NbVZn6 in P4/mmm, +1.5% biaxial strain in the (001) plane by SevenNet-0 (machine-learned potential) -> strain energy per atom 2.322 meV/atom, average in-plane stress (tensile positive) 1.610 GPa